Within HSEsol, PtPdW in Cmcm (biaxially strained by +2.4% in the (100) plane) is found to have a calculated energy band gap of 0.0 eV.
TaNb3Pt in Cmmm was studied in DFT (r2SCAN), where its mass per unit volume equals 12.50 g/cc, its average nearest-neighbor distance equals 2.778 Å, its lattice parameter a equals 4.387 Å, its unit cell dimension b equals 22.58 Å, its c equals 3.513 Å and its average nearest-neighbor distance around Ta (CN = 14) equals 3.064 Å.
Within hybrid DFT (HSE06), Al2GaB2N5 in Cm is found to have a shortest B–neighbor distance in the first coordination shell of 1.563 Å and a largest B–ligand distance in the first coordination shell of 1.694 Å.
nickel monoboride in I4_1/amd was studied in DFT (r2SCAN), where its electronic DOS in a window of about ±0.2 eV centered on the Fermi energy equals 0.554 states/eV per atom.
In4Al2NSb2As3 in Pm was studied in PET-OMat-S (machine-learned potential), where its vL (polycrystal) equals 4.092 km/s, its transverse wave speed cT in a polycrystalline solid equals 2.232 km/s and its Debye temperature from elastic constants equals 247.1 K.
Within r2SCAN+D3(BJ), WNbS3Se in P3m1 is found to have a ΔEf of -1.0 eV atom⁻¹.
RhNiMo2 in Pmm2 was studied in DFT (r2SCAN), where its electronic DOS in a window of about ±0.2 eV centered on the Fermi energy equals 0.740 states/eV per atom, its Fermi velocity averaged over the Fermi surface equals 4.123 10⁵ m/s, its Drude plasma energy ħω_p averaged over directions equals 5.572 eV and its (ρλ)_avg over directions equals 8.121 10⁻¹⁶ Ω m².
Within DFT (PBEsol), RhSc4Mg3 in P4/mmm is found to have a min. optical phonon freq. at Γ (imag. as negative) of 63.12 1/cm.